Calculated properties

Calculations on a neutral Zr vacancy (next to 1 Bi and 11 Zr) in Zr8Bi (I4/mmm) (27-atom cell) with DFT-r2SCAN yield a DOS near E_F (about ±0.4 eV) of 1.128 states/eV per atom.
With DFT-r2SCAN, we obtain for the neutral point defect Rh_{Nb} in Co₄RhNb (F4̄3m) (24-atom supercell) a DOS near E_F (about ±0.4 eV) of 0.937 states/eV per atom, a spin polarization near E_F of -53.16 %, a net spin magnetisation per cell of 28.9 μ_B and a maximum site-projected spin moment of 1.808 μ_B.
Calculations on Cd₃Zn₃Ru (C2/m) with SCAN+rVV10 yield a DOS near E_F (about ±0.4 eV) of 0.372 states/eV per atom.
With DFT-HSE06, we obtain for the neutral point defect Vac_{Zr} in Pd₅ZrAs (P4/mmm) (28-atom supercell) a DOS near E_F (about ±0.4 eV) of 0.234 states/eV per atom.
With optPBE-vdW, we obtain for Rh₅Mo₄W (P4/mmm) a DOS near E_F (about ±0.4 eV) of 0.691 states/eV per atom.
With DFT-r2SCAN, we obtain for Cu₅Ni₂Co (Pm) a DOS near E_F (about ±0.4 eV) of 0.645 states/eV per atom, a spin polarization near E_F of -49.01 % and a maximum site-projected spin moment of 2.016 μ_B.
With MS-PBEl, we obtain for Pt substituting for Pd (next to 1 Bi, 7 Pd and 3 Se) in Pd4BiSe (C2/m) (1 in 16) a DOS near E_F (about ±0.4 eV) of 0.498 states/eV per atom.
Calculations on 1T'-WTe2 (P21/m) with HSE06+D3(BJ) yield a DOS near E_F (about ±0.4 eV) of 0.143 states/eV per atom.
With r²SCAN+SOC, we obtain for Ti₂Ba₂O₅ (P4/mmm) a DOS near E_F (about ±0.4 eV) of 0.372 states/eV per atom.
Calculations on the point defect Mo_{Ni} in B2 nickel monoaluminide (Pm3̄m) (on 1 of 16 sublattice sites) with GAM yield a DOS near E_F (about ±0.4 eV) of 0.508 states/eV per atom.
Calculations on Zn₃Cu₃Au₂ (Pmmm) with r²SCAN+rVV10 yield a DOS near E_F (about ±0.4 eV) of 0.261 states/eV per atom.
With DFT-HSE06, we obtain for the point defect Zr_{Hf} in CuTiHf (P4/mmm) (on 1 of 8 sublattice sites) a DOS near E_F (about ±0.4 eV) of 0.432 states/eV per atom.